First-principles data

compound; case; theory; shortest Cu–Cu bond length [Å]; Cu-Cu bond length (max) [Å]; substrate–adsorbate bond distance d(Cu–N) [Å]; substrate–adsorbate bond distance d(Cu–Co) [Å]
clean Cu(111); "surface Cu atom (bonded to 9 Cu, and to N and Co of the adsorbate; 0.1 Å below the adsorbate-free surface's top heavy atom) beside intact adsorbed Co(CO)3(NO), surface concentration Γ = 1.14 nm⁻²"; r2SCAN+rVV10; 2.44; 2.65; 1.99; 2.48